r2SCAN meta-GGA run on Sn0.067Si0.933 (space group Fd-3m, #227), random solid solution finished: E_form = 0.04 eV per atom
r²SCAN+U run on SrV0.75Ru0.25O3 (space group Pm-3m), random alloy finished: E_form = -2.75 eV per atom
r²SCAN+rVV10 run on RbReH2Cl8 (space group P-1) finished: E_form = -1.04 eV per atom
r2SCAN meta-GGA run on Zn0.5Mg0.5Al2O4 (space group Fd-3m), random alloy finished: E_form = -3.08 eV per atom
r²SCAN+rVV10 run on BiAuS2 (space group Pm) finished: E_form = -0.22 eV per atom
r²SCAN+U run on LuCr0.5V0.5O3 (space group Pnma, #62), random solid solution finished: E_form = -3.22 eV per atom
r2SCAN meta-GGA run on Cu2Zn0.5Fe0.5SnS4 (space group I-42m, #121), random solid solution finished: E_form = -0.52 eV per atom
r²SCAN+rVV10 run on Ca4MgN (space group Cmcm, #63) finished: E_form = -0.46 eV per atom
r²SCAN+rVV10 run on Pb15TiO17 (space group Pmm2, #25) finished: E_form = -1.47 eV per atom
r2SCAN meta-GGA run on Co2As (space group Amm2, #38) finished: E_form = 0.00 eV per atom [expt.: Co2As (phase not stated): formation enthalpy -13.5 kcal/mol (298 K)]
r2SCAN meta-GGA run on SrP2 (space group P21/c, #14) finished: E_form = -0.95 eV per atom
r²SCAN+U run on perovskite InCrO3 finished: E_form = -2.12 eV per atom
r²SCAN+rVV10 run on ScInSe2 (space group R3m) finished: E_form = -1.35 eV per atom
r2SCAN meta-GGA run on Ni1.5W0.5B (space group I4/mcm, #140), random solid solution finished: E_form = -0.16 eV per atom
r²SCAN+rVV10 run on Sr6IrZn (space group C2/m) finished: E_form = -0.09 eV per atom
r²SCAN+rVV10 run on Ta2VTe6 (space group C2/m, #12) finished: E_form = -0.44 eV per atom
r2SCAN meta-GGA run on Gd3YO6 (space group R-3, #148) finished: E_form = -3.74 eV per atom
r²SCAN+rVV10 run on Fe3GeTe2 (space group P63/mmc, #194) finished: E_form = -0.08 eV per atom
r2SCAN meta-GGA run on Sr0.1Ca0.9WO4 (space group I41/a), random alloy finished: E_form = -2.88 eV per atom
r²SCAN+U run on NiRh0.25Mn0.75F6 (space group R-3, #148), random solid solution finished: E_form = -2.33 eV per atom
r²SCAN+U+rVV10 run on CuMnCl4 (space group P2/m) finished: E_form = -1.14 eV per atom
r²SCAN+U run on quadruple perovskite BiMn7O12 (space group Cm, #8) finished: E_form = -1.92 eV per atom
r2SCAN meta-GGA run on calcio-olivine (Ca2SiO4) finished: E_form = -3.33 eV per atom [expt.: formation enthalpy -539 kcal/mol (γ, single crystal, 298 K)]
r2SCAN meta-GGA run on BaSn0.524Ti0.476O3 (space group Pm-3m, #221), random solid solution finished: E_form = -2.91 eV per atom
r²SCAN+rVV10 run on Ba6IrO2 (space group C2/c) finished: E_form = -1.28 eV per atom
r2SCAN meta-GGA run on Ti0.5Hf0.5CuSn (space group P63mc), random alloy finished: E_form = -0.26 eV per atom
r2SCAN meta-GGA run on Sr2Al6O11 (space group Pnnm) finished: E_form = -3.33 eV per atom
r2SCAN meta-GGA run on Co2NiIrAl4 (space group R-3m, #166) finished: E_form = -0.71 eV per atom
r²SCAN+U run on Zn0.25Mg0.75V2O4 (space group I41/a), random alloy finished: E_form = -2.61 eV per atom
r²SCAN+rVV10 run on W0.513Mo0.487S2 (space group R3m, #160), random solid solution finished: E_form = -0.95 eV per atom
r²SCAN+U run on SrV4O10 (space group P-1) finished: E_form = -2.61 eV per atom
r2SCAN meta-GGA run on Ba4Mn3ScO12 (space group R-3m, #166) finished: E_form = -2.77 eV per atom